According to r2SCAN+rVV10, a B atom (in BF2; bonded to 2 F, and to C of the surface) of reacted BF3 (split into CH3BF2 (with CH3 from the slab, with no bond to the surface) and F (on Si)) on a-SiO₂ (4.1 Si-CH₃/nm²) (coverage 0.69 per nm²) (remark: one small patch, and a learned potential made the glass; other products may be lower) has a B-F bond distance of 1.33 Å, an adsorbate–surface B–C bond length of 1.55 Å and a z − z(top heavy atom of the adsorbate-free surface) of -1.2 Å.